Calculated properties

Mn2FeSi [Fm-3m], V_Si× center, 32-atom supercell by TPSS (remark: not the ground state) → N(E) within ~0.4 eV of EF 0.941 states/eV per atom, spin polarisation near the Fermi level 9.91 %, net spin magnetization integrated over the cell 22.43 μB, highest spin moment of any atom 1.918 μB
NiZnAl4 [I422], Cd_Zn center, 1/4 substitution by DFT-PBEsol → N(E) within ~0.4 eV of EF 0.379 states/eV per atom
ordered Hf0.5Ti0.5Si [Pmc21], H_i× center, 32-atom supercell by rSCAN → N(E) within ~0.4 eV of EF 0.314 states/eV per atom
Sr4Hf4Pb4BiAs [P1] by DFT-PBE → N(E) within ~0.4 eV of EF 0.657 states/eV per atom, energy of mixing ΔE_mix (reference states: Sr2Hf2Pb2Bi and Sr2Hf2Pb2As, both in space group Cc) -6.441 meV atom⁻¹
Sn2Si3C2Ge3 [Cm], Ga_Sn center (4-fold site), 1/6 substitution by DFT (LDA) → N(E) within ~0.4 eV of EF 0.169 states/eV per atom
LuH2 [I4/mmm], H_i× center, 24-atom simulation cell, -2% equibiaxial strain parallel to (001) by DFT-PBEsol → N(E) within ~0.4 eV of EF 0.172 states/eV per atom
double perovskite Sr2CuWO6 by vdW-DF-cx (remark: doubtful) → N(E) within ~0.4 eV of EF 0.323 states/eV per atom
Hf2TiSe4Te2 [P3m1] by PBE+D3(BJ) (remark: doubtful) → N(E) within ~0.4 eV of EF 0.270 states/eV per atom